DFT results

aqueous-phase ligand substitution step [Zn(C3H4N2)(H2O)5]²⁺ + C3H4N2 ⇄ [Zn(C3H4N2)2(H2O)4]²⁺ + H2O, ligand, in any protonation state: imidazole by ωB97M-V/C-PCM//B3LYP-D4 with no outer waters (remark: the same calculation in ωB97M-V/SMD missed its lab check) → lg K for complex formation at 25 °C 6.2
aqueous equilibrium [Cu(NH3)2]⁺ + NH3 ⇌ [Cu(NH3)3]⁺ by ωB97M-V/C-PCM//B3LYP-D4 with no outer waters (remark: the same calculation in ωB97M-V/SMD missed its lab check) → lg K for complex formation at 25 °C 0.7
the aqueous equilibrium [GaCl3(H2O)] + Cl⁻ ⇌ [GaCl4]⁻ + H2O by ωB97M-V/SMD//B3LYP-D4 with 12 explicit outer waters plus a DLPNO-CCSD(T) correction found without them (remark: the same calculation in ωB97M-V/SMD missed its lab check; the method's mean absolute error on like measurements is 2.3 log units) → lg K for complex formation at 25 °C -2.0
complexation equilibrium [Zn(H2O)6]²⁺ + CH3S⁻ ⇌ [Zn(CH3S)(H2O)4]⁺ + 2 H2O in water, ligand, in any protonation state: methanethiolate by DLPNO-CCSD(T)/CBS//B3LYP-D4 plus ωB97M-V/SMD solvation with no outer waters (remark: the same calculation in ωB97M-V/SMD missed its lab check; the method's mean absolute error on like measurements is 9.5 log units) → lg K for complex formation at 25 °C 17.5
formation of the neutral aqueous complex [CoF3(H2O)3] from [CoF2(H2O)4]⁺ and F⁻ with release of H2O by ωB97M-V/SMD//B3LYP-D4 with 12 explicit outer waters plus a DLPNO-CCSD(T) correction found without them (remark: the same calculation in ωB97M-V/SMD missed its lab check; the method's mean absolute error on like measurements is 2.3 log units) → lg K for complex formation at 25 °C 3.6
complexation equilibrium [Zn(H2O)6]²⁺ + C5H7O2⁻ ⇌ [Zn(C5H7O2)(H2O)4]⁺ + 2 H2O in water, ligand, in any protonation state: acetylacetonate by ωB97M-V/SMD//B3LYP-D4 with 12 explicit outer waters (remark: this method missed its lab check; the method's mean absolute error on like measurements is 1.8 log units) → lg K for complex formation at 25 °C 8.5, standard Gibbs free energy change for the reaction at 25 °C -48.5 kJ/mol
[Cu(C3H4N2)(OH)](aq) + C3H3N2⁻(aq) ⇌ [Cu(C3H3N2)2]⁻(aq) + H2O, ligand, in any protonation state: pyrazole by ωB97M-V/SMD//B3LYP-D4 with 12 explicit outer waters plus a DLPNO-CCSD(T) correction found without them (remark: the same calculation in ωB97M-V/SMD missed its lab check; the method's mean absolute error on like measurements is 2.3 log units) → lg K for complex formation at 25 °C 6.2
aqueous-phase ligand exchange equilibrium [In(H2O)6]³⁺ + C3H3NS ⇄ [In(C3H3NS)(H2O)5]³⁺ + H2O, ligand, in any protonation state: thiazole by LC-ωPBE-D3(BJ)/SMD//B3LYP-D4 with no outer waters (remark: the same calculation in ωB97M-V/SMD missed its lab check; the method's mean absolute error on like measurements is 8.8 log units) → lg K for complex formation at 25 °C 3.4